Calculated properties

Compound, Space group, System, Functional, Remark, Result
the gas-phase ion-pair formation e⁻ + SiH2FCl → SiH2F⁺ + Cl⁻ + e⁻, -, -, r2SCAN-D4//ωB97X-D3(BJ), not checked against measurements, thermochemical threshold energy at 0 K 9.48 eV
bare anatase TiO2(101), -, "ordered monolayer of the carboxylic acid C12H24O2 (R-COOH → RCOO* + H*, R = undecyl, H* on a surface anion), 3.45 molecules per nm², 2 per cell", rev-vdW-DF2, this kind of calculation missed its lab check; such tilts were far too large, mean tilt of the tails from the surface normal 52.5 degrees
the reaction HCOOH* + Cl* → HCOO* + HCl* on Mo(110) precovered with 8.0 Cl per nm², -, 1.12 nm² cell, rev-vdW-DF2, "the barrier may be far too high, as the path may not begin at the reactant's lowest pose; the layer rearranges into a higher form than its reference, and a lower one may exist", O-H distance in the transition state (breaking bond) 1.32 Å; H-Cl distance in the transition state (forming bond) 1.46 Å; magnitude of the transition state's imaginary frequency (rigid slab) 95 cm-1; net Bader charge on the adsorbate in the transition state -0.73 e; zero-point correction to the forward barrier -0.14 eV
the reaction cyclo[C(CH2CH3)CH2CH2CHCH]* → EtCpH* + H* on Ni-terminated δ-Ni2Si(100) (axes b < a < c), -, EtCpH: 1-ethylcyclopentadiene, harmonic transition-state theory on r2SCAN+rVV10//rev-vdW-DF2, the same calculation in rev-vdW-DF2 missed its lab check on barriers, "log10 of the forward rate constant in s⁻¹ (200 °C) 11.9; log10 of the forward rate constant in s⁻¹ (300 °C) 12.0; log10 of the forward rate constant in s⁻¹ (400 °C) 12.1; log10 of the backward rate constant in s⁻¹ (300 °C, per site at unit coverages) 8.7"
"bare Si(100), with buckled dimers (p(2×2))", -, "intact adsorbed SiMe3F, coverage 0.85 per nm²", r2SCAN on r2SCAN+rVV10 geometries, "at best metastable, as a reacted form is lower", shift of the vacuum level by the adsorbate (relative to the adsorbate-free surface) -1.13 eV
one additional O atom incorporated in an amorphous W2C matrix, -, "in one cell, at the most stable site, with nearby atoms W 2.07, W 2.08, W 2.12, W 2.14, W 2.19 Å away, without zero-point energy", RPBE on rescaled r2SCAN geometries, not checked against measurements; a learned potential made the glass, "solution energy at the most stable site (per atom, from triplet O2 gas) -1.47 eV"
gaseous YCl2(NCO), -, name: dichloro(isocyanato)yttrium, ωB97X-D3(BJ), -, Y-Cl distance (center to ligand) 2.440 Å; Y-N distance 2.133 Å; Cl-Y-Cl angle 121 degrees; Cl-Y-N angle 119 degrees
Al, Fm-3m, V on Al's site at the intrinsic stacking fault on (111), RPBE on r2SCAN geometries, not checked against measurements; the reference site may not be converged; this method finds another magnetic state, "segregation energy (on the site nearest the fault plane, negative if bound) 0.024 eV; segregation energy (on the lowest site near the fault, negative if bound) -0.032 eV"
Cu, Fm-3m, Se on Cu's site, RPBE + defect scattering theory, -, residual resistivity in the dilute limit 8.80 μΩ cm per at.%
"Lu-doped InGaZnO4 (R3m, 25% of Ga sites substituted, 3.1×10²¹ cm⁻³)", -, "crystalline, Ga and Zn in distinct layers, ordered neutral dopants, lattice constants fixed at pristine r2SCAN values, SOC neglected", HSE06 on r2SCAN geometries, not checked against measurements, shift of the valence band edge on doping (aligned at the host's cores) 0.007 eV; spectral weight kept by the valence band edge 96 %; share of the valence band edge on Lu 0.7 %; shift of the conduction band edge on doping (aligned at the host's cores) 0.173 eV; spectral weight kept by the conduction band edge 94 %; share of the conduction band edge on Lu 2.8 %
β-Si3N4(0001) with 6.0 surface NH2 and 6.0 surface NH species per square nanometre, -, "reaction N-H* + N-SiH(NMe2)2* → (N)2SiH(NMe2)* + HNMe2 (later ligand exchange; following N-H* + SiH(NMe2)3 → N-SiH(NMe2)2* + HNMe2; the grafted Si is bonded to one NH of the surface), 1.50 nm² slab cell", r2SCAN+rVV10, not checked against measurements, "reaction energy (to the separated products, at the best site found) 0.93 eV"
4H-silicon carbide, -, interstitial N atom, DFT (r2SCAN), -, Bader charge of the N atom (defect charge +2) -1.77 e; Bader charge of the N atom (defect charge 0) -2.03 e; Bader charge of the N atom (defect charge -1) -1.93 e
the gas-phase addition RuO4 + H2O → RuO3(OH)2, -, -, ωB97X-D3(BJ), -, Hirshfeld charge on the Ru in the first reactant 1.07 e; H-O distance (reacting bond in the second reactant) 0.96 Å; H-O Mayer bond order (reacting bond in the second reactant) 1.00
electron-impact ion-pair formation from gas-phase TaF5(CO) producing TaF5⁻ and CO⁺, -, -, B2GP-PLYP-D3(BJ)//ωB97X-D3(BJ), not checked against measurements, thermochemical threshold energy at 0 K 13.36 eV
amorphous Ga-Zn oxide (Ga:Zn = 1:5), -, "O atom (neighbours Zn at 1.83 Å (which has 3 O), Zn at 1.90 Å (4 O), Zn at 1.94 Å (4 O); 2.76 Å from the defect) at an O vacancy holding one H (charge +1; as H on metal; the missing O was bonded to 1 Ga and 2 Zn; nearest metals Ga at 1.9 Å, Zn at 2.0 Å, Zn at 2.6 Å, Zn at 2.8 Å and Zn at 2.9 Å)", DFT (r2SCAN), such values missed their lab check; a learned potential made the glass; includes a lasting rearrangement of the glass, quadrupole coupling C_Q of ¹⁷O 4.30 MHz; field-gradient asymmetry η 0.58
monoclinic ZrO2, P21/c, "Sn on Zr's site, neutral", DFT (PBEsol), -, distance from Sn to O (the nearest O) 2.04 Å; stretching force constant between Sn and O (the nearest O) 7.8 eV/Å²; distance from Sn to O (the 2nd nearest O) 2.06 Å; stretching force constant between Sn and O (the 2nd nearest O) 6.8 eV/Å²; distance from Sn to O (the 3rd nearest O) 2.12 Å; stretching force constant between Sn and O (the 3rd nearest O) 4.7 eV/Å²
a-SiO2 in the dried state (surface concentration of free OH: 1.4/nm²) with Si sites that are strained and exposed, -, "reaction Ge2H6 → GeH3* + GeH3* (opening one of the surface's Si-O bonds), lateral cell area: 1.45 nm²", r2SCAN+rVV10, this method missed its lab check on barriers; one patch of a glass that a learned potential made; the slab has a lower form, activation barrier (from the adsorbed state) 1.28 eV; transition-state energy (relative to the separated reactants) 0.76 eV
H transfer from CH3OH* to Me-amd* to form HMe-amd* and CH3O* on Ru(10-11), -, "HMe-amd: N,N'-dimethylacetamidine, Me-amd: N,N'-dimethylacetamidinate", optB88-vdW//rev-vdW-DF2, not checked against measurements, reaction energy (each species adsorbed separately) -0.46 eV
HfO2 (hafnia), Pca21, P replacing Hf, hybrid DFT (HSE06), the host's gap may be too narrow; this method missed its lab check, transition level above valence band (+1/-1) 3.34 eV; transition level below conduction band (+1/-1) 2.74 eV
a-InGaZnO4 model prepared by cooling at 270 K/ps, -, "H atom (neighbours Zn at 1.62 Å (which has 3 O), Zn at 1.72 Å (4 O); nearest O at 2.89 and 3.06 Å) at an O vacancy holding two H (charge +2; as one H on metal and a hydroxyl; the missing O was bonded to 3 Zn; nearest metals Zn at 1.8 Å, Zn at 2.2 Å, Zn at 2.5 Å, Zn at 3.2 Å and In at 3.7 Å)", HSE06 on r2SCAN geometries, "such values missed their lab check, which had only other elements; a learned potential made the glass", quadrupole coupling C_Q of ²H 0.065 MHz; field-gradient asymmetry η 0.48
SiHF adsorbed on Si/Ti-terminated Ti5Si3(0001), -, -, r2SCAN+rVV10//rev-vdW-DF2, "the same calculation in rev-vdW-DF2 missed its lab check; run without spin, with rev-vdW-DF2's change with spin added; the program warned about an electronic state", "formation energy (against HF(g), SiH4(g) and H2(g)) -2.62 eV"
C, Fd-3m, "interstitial Al, charge +2, 1 unpaired electron, no free-carrier scattering, 1e20 defects/cm³", HSE06 (partly with r2SCAN force constants) + T-matrix and Boltzmann transport, "the same calculation in r2SCAN missed its lab check on dopants that give free carriers; leaves out scattering by the defect's spin or reorientation; from a small supercell, whose images affect the defect strongly", "lattice thermal conductivity at 300 K (with only the defect's force-constant change, as if it had no mass) 808 W/(m K)"
adsorbed CH3O on silicon-terminated MoSi2(10-11) (hexagonal polymorph), -, -, rev-vdW-DF2, -, shortest bond from adsorbate O to surface Si 1.74 Å; shortest bond from adsorbate O to surface Mo 2.25 Å; C-H bond length within the adsorbate 1.10 Å; C-O bond length within the adsorbate 1.44 Å
sulfur solute at the Σ7 CSL symmetric tilt boundary (321)[-111] in fcc iridium, -, area per solute atom of 0.83 nm², DFT (r2SCAN), this method missed its lab check, segregation energy from a substitutional site in bulk Ir (negative if bound) (most stable site) -2.04 eV
reaction ScI* → Sc* + I* on Al/Sc-terminated Al3Sc(111) precovered with 13.8 Al per nm², -, simulation cell of 1.16 nm² in the surface plane, r2SCAN+rVV10//rev-vdW-DF2, the same calculation in rev-vdW-DF2 missed its lab check on clean surfaces' barriers; the saddle has no imaginary mode on a rigid slab, activation barrier from the adsorbed reactant 1.15 eV; reverse activation barrier from the separately adsorbed products 0.03 eV
gas-phase dissociation Cu(nacnac)(NH3) → Cu(NH3) + nacnac, -, "nacnac: N,N'-dimethyl-2,4-pentanediiminato", B2GP-PLYP-D3(BJ)//ωB97X-D3(BJ), not checked against measurements; spin-contaminated, bond dissociation energy at 0 K 4.05 eV
"MoO2(NH)Cl2_ads + H_ads → MoO2(NH)Cl_ads + HCl_ads on Mo2N(001) (β phase, Mo/N-terminated)", -, -, harmonic transition-state theory on RPBE//rev-vdW-DF2, "only an estimate, as no saddle converged", "log10 of the forward rate constant in s⁻¹ (200 °C, per site at unit coverages) -6.8; log10 of the forward rate constant in s⁻¹ (300 °C, per site at unit coverages) -3.2; log10 of the forward rate constant in s⁻¹ (400 °C, per site at unit coverages) -0.7"
amorphous SiCN:H with a hydrogen content of 39 at.% (simulation cell Si36N22C28H54), -, "reaction Si-H + HF → Si-F + H2 of one molecule with one Si-H bond, scissile bond 1.5 Å, one site picked for a low-lying TS, Si reaction center bound to 1 H, 2 N and 1 C, departing H bound to 1 Si", PBE0-D3(BJ) on r2SCAN+rVV10 geometries, the glass is a bond-switching model, "calculated gap of the cell at Γ (before the molecule comes) 5.46 eV; calculated gap of the cell at Γ (with the molecule beside it, before it reacts) 5.49 eV; calculated gap of the cell at Γ (in the product) 5.46 eV"
Mo(NH2)⁻ formation by electron attachment to gas-phase MoF(NH2) with loss of a neutral fluorine atom, -, -, PBE0-D3(BJ)//ωB97X-D3(BJ), not checked against measurements, thermochemical threshold energy at 0 K 5.06 eV
NiSi (nickel monosilicide), Pnma, Zn replacing Ni, PBEsol + defect scattering theory, not checked against measurements, residual resistivity in the dilute limit (averaged over directions) 5.73 μΩ cm per at.%
gas-phase reaction HfI4 + SiH(NH2)3 → HfHI3 + SiI(NH2)3, -, second reactant: a molecular model of a hydride on nitride; surface modeled: silicon nitride, ωB97M-V//ωB97X-D3(BJ), "not checked against measurements; the saddle lies below the separated products; another of the model's groups binds in the highest saddle, which may lie too low", "activation enthalpy at 298 K (from separated reactants, singlet path) -5.2 kJ/mol"
oxygen–platinum neutral-atom pair in isolation, -, "lowest-lying state found, measured from the free-atom dissociation limit", scalar-relativistic CCSD(T), not checked against measurements, interaction energy (0.5 Å apart) 938.5 eV; interaction energy (0.6 Å apart) 508.5 eV; interaction energy (0.7 Å apart) 280.9 eV